Calculated properties

Within ωB97X-D3(BJ), an intermediate of the gas-phase ligand exchange Ta(N(CH3)2)5 + BH3 → TaH(N(CH3)2)4 + BH2N(CH3)2 (singlet state, old and new bonds both present) is found to have an interatomic distance R(Ta-N) for the bond cleaved during the reaction of 2.31 Å, a tantalum-nitrogen bond order from Mayer analysis for the bond that the reaction breaks of 0.39, an interatomic distance R(B-H) for the bond cleaved during the reaction of 1.28 Å, a boron-hydrogen bond order from Mayer analysis for the bond that the reaction breaks of 0.57, a Ta-H internuclear distance for the bond formed in going from reactants to products of 1.99 Å and a Mayer bond order of the Ta–H bond formed in the reaction of 0.35.

the second intermediate in the aqueous cleavage of the Ta-N bond of TaO(OH)2-NHTaO(OH)2 (a cluster model of the oxidised surface of a nitride of Ta) by HF2⁻ (3 further explicit waters, etchant at 1 mol/L, a path on which the metal first binds the new group; at this point: with the bond whole and a new group other than water on the metal) was studied in B3LYP-D4/C-PCM, where its Ta–N distance to the leaving group equals 2.231 Å.